* LaSc₂NSe₂ (No. 164): PBEsol elastic constant C33 196.2 GPa, elastic constant C44 80.59 GPa, ν_H 0.260, polycrystalline longitudinal sound velocity 5.569 km s⁻¹, transverse acoustic velocity v_T in polycrystalline form 3.170 km s⁻¹, Debye temperature from elastic constants 397.6 K
* Nb3Co2Al3 (P-62m): r2SCAN density 6.444 g/cm^3, mean nearest-neighbour (NN) spacing 2.605 Å, a-axis lattice constant 6.845 Å, lattice constant c 3.033 Å, average distance from the Al site to its 12 nearest neighbors 2.853 Å
* YFClI (No. 160): r²SCAN+D3(BJ) (remark: doubtful) harmonic average of the effective mass of holes over crystal directions 0.677 m_0
* ordered Mg₀.₂₅Cd₀.₇₅Se (No. 215): PET-OMAD-S (machine-learned potential) transverse acoustic velocity v_T in polycrystalline form 1.659 km s⁻¹, Debye temperature from elastic constants 184.2 K
* Ni2As2O7 (C2/m), at 15 GPa: LDA total magnetic moment per atom 0.4 μB/atom
* BaMn₂Bi₂ (No. 139): MACE-MPA-0 (machine-learned potential) frequency of the lowest Γ-point optical mode (negative values denote imaginary frequencies) 39.17 cm^-1
* ordered In₀.₂₅Al₀.₇₅P₀.₇₅Sb₀.₂₅ (No. 25), +1.5% biaxial strain in the (001) plane: PBEsol energy difference ΔE with respect to the unstrained lattice 3.159 meV/atom, mean biaxial stress (tension positive) 1.472 GPa
* InGa6As5Sb2 (Imm2): PET-OMAD-S (machine-learned potential) (remark: without LO-TO splitting) top zone-centre optical mode 255 cm^-1
* ordered AgBSe₀.₅Te₁.₅ (No. 5): PBEsol E_form 0.1 eV per atom
* WSeCl₄ (No. 2): r²SCAN+D3(BJ) frequency of the lowest Γ-point optical mode (negative values denote imaginary frequencies) 38.93 cm^-1
* GdTaSbO (No. 129): PBEsol E_form -1.7 eV per atom
* RaMgAsH (No. 156): mTASK electron effective mass 0.37 m_0
* ordered Ga₀.₈Al₀.₂P (No. 119): optB88-vdW computed electronic band gap 1.6 eV
* SbO₂At (No. 63): rVV10 density 6.968 g/cm^3, mean nearest-neighbour (NN) spacing 2.379 Å, a-axis lattice constant 3.875 Å, unit-cell edge length b 21.64 Å, lattice constant c 4.134 Å, average distance from the Sb site to its 5 nearest neighbors 2.081 Å
* CaMgGa₃ (No. 119): PBEsol incompressibility 54 GPa
* InAl₂P₂As (No. 119), -3% biaxial strain in the (110) plane: r2SCAN volume per atom 22 Å3/atom
* Ag₂Al (No. 15): PBEsol density of electronic states g(E) within roughly 0.2 eV on either side of the Fermi level 0.303 states/eV per atom, direction-averaged Drude plasma frequency 7.792 eV, direction-averaged ρλ 9.440 10⁻¹⁶ Ω m²
* ordered Ba₀.₅Sr₀.₅I₀.₅Cl₁.₅ (No. 160): HSE06+BSE E_B of the lowest-lying direct exciton 0.759 eV, lowest bright exciton energy 5.101 eV, real part of the complex refractive index at 589 nm with excitonic effects 1.922
* beta-V₂O₅, +2.4% biaxial strain in the (001) plane, other dimensions held: PET-OMAD-S+D3(BJ) (machine-learned potential) energy difference ΔE with respect to the unstrained lattice 10.61 meV/atom, mean biaxial stress (tension positive) 5.973 GPa
* Ca₃Sc₂O₆ (No. 139), on the lattice of Ca3Al2O6: r2SCAN (remark: without LO-TO splitting) top zone-centre optical mode 842 cm^-1
* BaMgZnSe₃ (No. 63): PET-OMat-S (machine-learned potential) incompressibility 37 GPa
* WTeO₆ (No. 148): r2SCAN (remark: doubtful: two programs disagree under PBEsol) static ε_r 34
* Ta₂V₂WCr (No. 99): LDA density of electronic states g(E) within roughly 0.4 eV on either side of the Fermi level 1.071 states/eV per atom
* MgP₄ (No. 14): PET-OMAD-S (machine-learned potential) E_form -0.3 eV per atom